Simulation summary

Q: What does RPBE give for Co transport along the (11-23)/[1-100] symmetric tilt grain boundary in hexagonal close-packed Ru (remark: the same calculation in r2SCAN missed its lab check)?
A: The migration barrier of the pair of substitutional Co and a vacancy on Ru sites (along [1-100]) is 1.07 eV, the migration barrier of the pair of substitutional Co and a vacancy on Ru sites (along [11-2-2]) is 1.07 eV and the migration barrier of the Co interstitial or interstitialcy (along [1-100]) is 0.54 eV.